hexagonal Y4InSnC2 [P-6m2, No. 187] by r2SCAN => CIELAB lightness 74, CIELAB a* 2, b* 10, chroma C* 10